Computed values

- MoTe₂, isolated sheet, bilayer, 180° twist, Te on top of Te: rev-vdW-DF2 E_vac − E_CBM 4.01 eV
- GaSe, isolated sheet: revPBE+D3(BJ) E_vac − E_CBM 3.68 eV
- WSSe, isolated sheet, bilayer, parallel stacking, S above a hollow site: LDA (remark: doubtful) E_vac − E_CBM 3.60 eV
- WSTe, isolated sheet, bilayer, one layer rotated by 180°, S at the hollow site: PBE+D3(BJ) (remark: doubtful) E_vac − E_CBM 3.02 eV